Computed values

When LiLaSiS4 (No. 40) is calculated with r2SCAN, the magnetic moment is 0.00 μB per atom.